Calculated properties

CaAgNa₂Br₅ in Cmc2₁, #36 by r²SCAN with spin–orbit coupling => valence-band spin splitting 0.00 meV, k-linear spin-splitting coefficient of the valence band 0.09 eV Å, magnitude of the conduction-band spin splitting 0.00 meV
LiKF₂ in P4/nmm, #129 by r²SCAN with spin–orbit coupling => valence-band spin splitting 0.00 meV, k-linear spin-splitting coefficient of the valence band 0.00 eV Å, magnitude of the conduction-band spin splitting 0.00 meV, conduction-band spin-splitting coefficient α 0.00 eV Å
Ti₆Sr₂O₁₁N₂ in Cm, #8 by r²SCAN with spin–orbit coupling => valence-band spin splitting 0.00 meV, magnitude of the conduction-band spin splitting 1 meV
Al₆Mg₂CaO₁₂ in P6̄, #174 by r²SCAN with spin–orbit coupling => valence-band spin splitting 1 meV, magnitude of the conduction-band spin splitting 0.00 meV